Relaxed structures from a DFT study of In at the coincidence interface of Mo(110) with O-terminated α-quartz SiO2(0001)

They can include metastable forms and reference structures, such as a clean host or a free molecule. Learned potentials proposed many of the starting structures, and made any amorphous part.

A slab (InMo101O72Si30, net moment 3.5 μB), relaxed in r2SCAN with the first 35 atoms held:
204
Lattice="-5.4572 7.7176 0 -11.8239 -5.1451 0 0 0 35.64" pbc="T T F"
Si -12.531 -2.792 15.338
Si -7.523 -2.19 15.453
Si -14.877 1.474 15.468
Si -10.098 1.715 15.466
Si -5.642 1.717 15.479
Si -8.305 5.784 15.452
O -11.284 -2.181 16.149
O -13.486 1.748 16.289
O -7.02 1.66 16.337
O -9.639 5.588 16.342
O -8.462 -3.113 16.423
O -1.855 1.932 16.425
O -6.837 -1.115 16.478
O -10.925 0.724 16.47
O -9.459 2.805 16.505
O -16.039 1.476 16.639
O -4.506 1.902 16.625
O -7.241 6.363 16.605
Mo -7.851 2.904 17.947
Mo -13.236 3.101 17.922
Mo -7.103 0.399 17.982
Mo -1.542 0.508 18.017
Mo -12.432 0.595 17.952
Mo -11.426 -2.147 18.101
Mo -5.852 -2.061 18.081
Mo -5.995 5.548 18.121
Mo -8.857 -2.112 18.238
Mo -9.684 0.322 18.194
Mo -16.141 3.01 18.227
Mo -5.123 3.145 18.238
Mo -2.332 3.076 18.17
Mo -10.656 3.222 18.189
Mo -8.697 5.745 18.187
Mo -15.092 0.411 18.263
Mo -4.177 0.569 18.258
O -3.886 0.284 6.49
O -6.859 4.26 6.543
O -13.827 -0.552 6.608
O -9.395 -0.782 6.691
O -11.232 -4.003 6.813
O -12.019 2.919 6.925
O -3.335 3.763 7.005
O -8.005 1.274 7.315
O -9.92 -3.287 7.415
O -9.958 5.658 7.542
O -5.91 -2.205 7.77
Si -3.975 -0.5 7.882
Si -8.972 0.088 7.99
O -8.261 2.531 7.991
Si -6.904 3.515 7.964
Si -13.983 -1.16 8.093
Si -11.824 3.931 8.134
Si -10.668 -4.452 8.261
O -5.565 2.69 8.344
O -15.461 1.844 8.548
O -13.082 -2.358 8.649
O -2.563 -0.825 8.64
O -10.206 0.739 8.816
O -4.871 0.25 9.014
O -13.185 4.333 8.969
O -8.113 -0.75 9.072
O -10.796 3.3 9.225
O -7.203 4.45 9.262
O -14.233 -0.261 9.404
O -11.473 -4.099 9.622
Si -5.306 1.69 9.576
Si -7.911 5.78 9.808
Si -7.826 -2.08 9.921
Si -15.125 0.99 9.876
Si -10.45 1.889 9.912
Si -12.438 -2.867 10.034
O -9.355 5.405 10.41
O -6.64 1.543 10.456
O -4.19 2.333 10.562
O -4.631 5.591 10.606
O -6.485 -1.938 10.798
O -11.575 -1.733 10.807
O -11.696 1.45 10.848
O -14.293 1.871 10.944
O -9.183 2.037 10.905
O -9.025 -2.3 10.97
O -1.721 1.794 11.102
O -7.072 6.388 11.054
Si -5.056 -2.097 11.48
Si -7.753 1.778 11.565
Si -3.104 2.328 11.738
Si -5.654 6.102 11.741
Si -10.323 -1.903 11.811
Si -12.939 1.744 11.807
O -4.793 -0.742 12.315
O -16.898 2.284 12.415
O -2.979 3.818 12.371
O -7.729 0.448 12.497
O -7.442 3.04 12.532
O -10.475 4.388 12.546
O -12.765 3.136 12.632
O -10.127 -0.535 12.662
O -10.542 -3.061 12.904
O -13.063 0.55 12.896
O -3.478 1.388 12.995
O -5.822 5.046 12.953
Si -13.954 -0.615 13.542
Si -8.8 -0.183 13.512
Si -4.159 0.045 13.539
Si -11.521 3.65 13.52
Si -10.945 -4.451 13.559
Si -6.674 3.887 13.648
O -8.306 -1.535 14.227
O -13.037 -1.719 14.264
O -3.034 -0.809 14.323
O -10.913 2.356 14.258
O -15.162 2.643 14.403
O -5.639 2.991 14.503
O -12.146 -4.182 14.612
O -5.335 0.403 14.608
O -14.885 0.047 14.709
O -8.981 0.842 14.735
O -7.734 4.464 14.744
O -11.862 4.625 14.754
Mo -11.513 1.797 20.226
Mo -8.725 1.764 20.245
Mo -12.398 -3.367 20.34
Mo -9.655 -3.391 20.313
Mo -13.249 -0.811 20.318
Mo -10.594 -0.782 20.331
Mo -7.817 -0.83 20.332
Mo -5.133 -0.787 20.291
Mo -14.176 1.759 20.283
Mo -6.05 1.795 20.289
Mo -3.265 1.77 20.311
Mo -9.641 4.336 20.302
Mo -12.406 4.378 20.337
Mo -6.948 4.355 20.295
Mo -4.183 4.353 20.349
Mo -5.145 6.933 20.294
Mo -2.356 -0.797 20.371
Mo -8.758 -2.072 22.547
Mo -6.01 -2.095 22.537
Mo -15.112 0.493 22.542
Mo -12.376 0.491 22.546
Mo -9.67 0.498 22.515
Mo -6.935 0.484 22.539
Mo -5.113 3.049 22.549
Mo -13.284 3.059 22.535
Mo -10.553 3.052 22.523
Mo -7.841 3.058 22.534
Mo -8.757 5.637 22.541
Mo -11.469 -2.101 22.568
Mo -4.207 0.489 22.556
Mo -1.475 0.487 22.556
Mo -16.015 3.052 22.554
Mo -2.377 3.069 22.562
Mo -6.016 5.621 22.563
Mo -12.382 -3.37 24.776
Mo -9.649 -3.38 24.784
Mo -13.296 -0.802 24.77
Mo -10.562 -0.801 24.786
Mo -7.84 -0.797 24.761
Mo -5.106 -0.797 24.774
Mo -2.378 -0.794 24.79
Mo -14.205 1.771 24.779
Mo -11.472 1.768 24.763
Mo -8.75 1.771 24.765
Mo -6.023 1.78 24.765
Mo -3.29 1.774 24.784
Mo -12.384 4.342 24.755
Mo -9.654 4.348 24.77
Mo -4.194 4.344 24.788
Mo -6.933 4.353 24.764
Mo -5.105 6.924 24.778
Mo -11.475 -2.077 27.011
Mo -8.732 -2.097 27.013
Mo -6.014 -2.081 27.006
Mo -15.112 0.486 26.989
Mo -12.391 0.496 27.009
Mo -9.666 0.477 27.017
Mo -6.933 0.486 27.011
Mo -4.214 0.499 27.015
Mo -1.471 0.479 27.015
Mo -2.361 3.046 27.044
Mo -16.039 3.073 27.04
Mo -13.279 3.051 27.002
Mo -10.565 3.068 27.008
Mo -7.839 3.052 27.009
Mo -5.123 3.07 27
Mo -8.737 5.641 27.021
Mo -6.01 5.624 27.013
Mo -9.548 -3.375 29.119
Mo -10.602 -0.848 29.142
Mo -7.822 -0.788 29.128
Mo -5.127 -0.811 29.131
Mo -13.356 -0.702 29.124
Mo -2.344 -0.744 29.141
Mo -8.771 1.744 29.134
Mo -11.472 1.791 29.137
Mo -6.05 1.776 29.146
Mo -3.398 1.785 29.124
Mo -12.352 4.343 29.147
Mo -6.927 4.328 29.141
Mo -9.631 4.377 29.13
Mo -5.045 6.825 29.124
Mo -14.17 1.776 29.157
Mo -4.229 4.347 29.158
In -12.384 -3.37 29.713
